Calculated properties

Calculations on Mn₃GaN (manganese gallium nitride) (P4/mmm) with DFT (PBEsol) (remark: not the ground state) yield a net moment of 0.00 μB/atom.